First-principles data

| Formula | Symmetry | Case | Functional | Remark | Result |
|---|---|---|---|---|---|
| Cd$_{4}$Hg$_{6}$Se$_{4}$Te$_{5}$S | Pm | - | PBEsol | - | formation energy referenced to the R3m phases of Cd$_{2}$Hg$_{3}$Se$_{2}$Te$_{3}$ and Cd$_{2}$Hg$_{3}$Se$_{2}$S$_{3}$ -5.353 meV per atom |
| CdCu2GeSSe3 | Cm | - | BEEF-vdW | doubtful: it includes the strain energy of another functional's geometry | formation energy per atom -0.4 eV per atom |
| LaCrF$_{6}$ | Fm$\bar{3}$m | - | RS-DDH | - | magnetization M 0.4 μB/atom |
| BeZn2Se2Te | P3m1 | (11-20) surface, 6.0 Å film | HSE06 | - | electron affinity χ 3.5 eV |